[r2SCAN ΔSCF] a-InGaZnO4, In atom (with a share of the trapped electrons; neighbours O at 2.10, 2.21, 2.34 and 2.41 Å; nearest metal In at 2.98 Å; 2.09 Å from the defect) at an O vacancy holding one H (charge -1; as H on metal; the missing O was bonded to 2 Ga and 1 Zn; nearest metals In at 2.0 Å, In at 2.1 Å, In at 2.4 Å, Ga at 2.8 Å and Ga at 3.5 Å) (remark: not checked against measurements; a learned potential made the glass; it may ionize in a larger cell; metals trap two of the electrons, and in HSE06 such forms are almost never as stable as charge +1; without the cell's charged background, about 0.2 eV higher per unit of positive charge): In 3d core-level binding energy shift relative to the In average in the defect-free film = -0.85 eV